Computed values

Cu2Mn3O8 in C2/m; r2SCAN+U; bulk modulus: 160 GPa
hexagonal Hf₄SiN₃ in P6₃/mmc; r2SCAN; bulk modulus: 224 GPa
tetragonal Ra₃GeO₅ in I4/mcm; r2SCAN; bulk modulus: 73 GPa
tetragonal lead selenide (PbSe₂) in I4/mcm; r2SCAN; bulk modulus: 51 GPa